Calculated properties

We ran DD-PBE0 on HSE06 geometries on a Cd_Ga-Fe_Ga pair in hexagonal GaN (charge -1, spin 5/2, about Cs symmetry, nucleus: Ga with 4 N at 1.90 to 1.96 Å, 3.2 Å from the atom with the most spin, mean of 2 alike) (remark: the isotropic part lacks core polarization) and found that its Fermi contact term for ⁶⁹Ga is 9.91 MHz and its Ga-69 dipolar hyperfine constant A_dip (A∥ = A_iso + 2A_dip) is 1.48 MHz. When Ca on Ga's site next to N on O's site in β-Ga2O3 (C2/m) (charge +3, spin 1/2, on the O site with 3 Ga at a mean 1.91 Å and the Ga site with 6 O at a mean 2.00 Å, about C1 symmetry, nucleus: Ga with 4 O at 1.77 to 2.02 Å, 2.6 Å from the atom with the most spin) is calculated with PBEsol on HSE06 geometries (remark: the isotropic part lacks core polarization), the Fermi contact term for ⁶⁹Ga is 87.2 MHz and the Ga-69 dipolar hyperfine constant A_dip (A∥ = A_iso + 2A_dip) is 7.17 MHz.